DFT results

Task: estimate the r2SCAN+rVV10 result for the reaction GaCH3(g) + H* → GaH(CH3)* (insertion in a surface bond) at a surface Ge atom next to Ge on H-covered Si(001)-2×1 (2.36 nm² cell).
Answer: TS bond length of the new Ga-Ge bond 2.88 angstrom, TS bond length of the new Ga-H bond 1.64 angstrom, saddle-point distance R(Ge···H) of the bond broken in the reaction 1.92 angstrom and lower bound on the imaginary frequency of the transition state 424 cm^-1